Crystal	Space group	System	Theory	Remark	Substitution energy [eV]
tau-MnAl	-	W substituting for Mn (W_Mn), site fraction 1/16	MACE-MPA-0 (machine-learned potential)	doubtful: it relaxed to a cell whose proportions differ from the given one's by over 8%	1.13
Sc2Pd5Al	Pbam	Cd substituting for Pd (next to 2 Al, 7 Pd and 4 Sc), 1 in 20	DFT (r2SCAN)	-	1.99
tetragonal intermetallic La2PtCu3Al4	P-4m2, no. 115	Tl substituting for Al (Tl_Al) (site 2 of 3), site fraction 1/16	vdW-DF3-opt1	doubtful: it includes the strain energy of another functional's geometry	0.83
orthorhombic intermetallic PdSn5	Fmmm, no. 69	Zn substituting for Pd (Zn_Pd), site fraction 1/4	DFT (r2SCAN)	doubtful	1.29
orthorhombic MgHg2SSe2	Cmc2_1, no. 36	In substituting for Hg (In_Hg), site fraction 1/12	DFT-PBEsol	doubtful: it relaxed to a cell whose proportions differ from the given one's by over 8%	-0.23
tetragonal Cd3SnS4 (cadmium tin sulfide)	P4/mmm, no. 123	P substituting for S (P_S) (next to 5 Cd and 1 Sn), site fraction 1/16	DFT (LDA)	doubtful: it includes the strain energy of another functional's geometry	1.36
quartz (SiO2)	P3_221, no. 154	Er substituting for Si (Er_Si), site fraction 1/9	PET-OMat-S (machine-learned potential)	-	1.29
monoclinic RuBi2O6 (ruthenium bismuth oxide)	C2/m, no. 12	S substituting for Bi (S_Bi) (8-fold site), site fraction 1/8	PET-OMat-S (machine-learned potential)	-	0.88
Zn6S5Te	R3	Cl substituting for S (site 3 of 3), 1 in 20	DFT (r2SCAN)	-	1.87
α-GeTe	R3m	Ag substituting for Ge, 1 in 16	DFT (LDA)	-	0.25
Ir2CoGa4	R-3m	Rh substituting for Ir, 1 in 8	GAM	doubtful: it includes the strain energy of another functional's geometry	-0.45
cubic BN	F-43m, no. 216	Sn substituting for B (Sn_B), site fraction 1/27	rSCAN	doubtful: it includes the strain energy of another functional's geometry	13.68
Cr3Si-type Nb3Pt	-	Lu substituting for Pt (Lu_Pt), site fraction 1/8	PET-MAD-S 1.6 (machine-learned potential)	-	2.66
Mg6Rh2Pt	P-3m1	Ir substituting for Pt, 1 in 4	hybrid DFT (HSE06)	-	1.09
trigonal Mg3Nb6O11 (magnesium niobium oxide)	P-3m1, no. 164	Sr substituting for Mg (Sr_Mg) (4-fold site), site fraction 1/6	r2SCAN+SOC	doubtful: it includes the strain energy of another functional's geometry	0.52
tetragonal LiCu2SbSe4	I-42m, no. 121	Sn substituting for Sb (Sn_Sb), site fraction 1/4	DFT (r2SCAN)	-	-0.78